Calculated properties

HSE06 ΔSCF on r²SCAN+rVV10 geometries predicts that a C atom (in CH3; bonded to 3 H, and to C of the surface) of reacted AlMe2Cl (split into CH3AlCl (on O) and C2H6 (with CH3 from the slab, with no bond to the surface)) on low-cristobalite SiO₂(101) covered with OCH₃ at an areal density of 4.9 nm⁻² (areal coverage of 0.61 per square nanometer) (remark: not checked against measurements; other products may be lower) has a core-level C 1s binding-energy shift (relative to C bonded to 3 H and Al in gaseous AlMe2Cl) of -0.94 eV.